First-principles data

product complex of the gas-phase silylation Ir(Me-amd)(CO)2 + SiH4 → Ir(SiH3)(CO)2 + HMe-amd, singlet; HMe-amd: N,N'-dimethylacetamidine, Me-amd: N,N'-dimethylacetamidinate by ωB97X-D3(BJ) => r(Ir–N) of the scissile bond 2.12 angstrom, MBO of the Ir–N bond that breaks in the reaction 0.44, r(H–Si) of the scissile bond 3.19 angstrom, MBO of the H–Si bond that breaks in the reaction 0.00, Ir–Si distance (bond formed in the reaction) 2.42 angstrom, Mayer bond order for the iridium–silicon bond established in the course of the reaction 0.84
vapor-phase exchange reaction of IrF6 with SiH3N(CH3)2 yielding Ir(N(CH3)2)F5 and SiH3F by ωB97X-D3(BJ) (remark: spin-contaminated) => new Ir–N bond length in the first product 1.94 angstrom, MBO of the newly formed Ir–N bond in product 1 0.92, Hirshfeld charge of Ir in the first product 0.67 e
gaseous Ir(NMe2)2⁻, singlet, anion of: bis(dimethylamido)iridium by ωB97X-D3(BJ) => Ir–N distance (center to ligand) 1.900 angstrom, N–Ir–N valence angle 179 °